DFT results

Calculations on H-terminated Ge(111) (one H per top Ge atom) with 2.4 H per nm² replaced by I (1.25 nm^2 surface supercell) with r2SCAN+rVV10 (remark: from a provisional projection) yield a mean I-Ge ICOHP (added I bonded to 1 Ge) of -4.77 eV and a mean I-Ge bond order ICOBI (added I bonded to 1 Ge) of 0.91.